{"compound": "Mn2RuPtP2", "space_group": "Pmn21", "method": "PET-OMat-S (machine-learned potential)", "formation energy [eV/atom]": -0.46}
{"compound": "SrAg2Si2", "space_group": "I4/mmm, tetragonal", "method": "r2SCAN", "N(E) within ~0.4 eV of E_F [states/eV per atom]": 0.294}
{"compound": "MnFe2Co", "space_group": "P2/m, monoclinic", "method": "MACE-MPA-0 (machine-learned potential)", "formation energy [eV/atom]": 0.04}
{"compound": "SnCuO2", "system": "antimony-for-copper substitution in a sheet, 25% Sb", "method": "r2SCAN", "remark": "doubtful: the average over energy may be far from the value at the Fermi level itself, and can even change the other way", "N(E) within ~0.4 eV of E_F [states/eV per atom]": 0.163}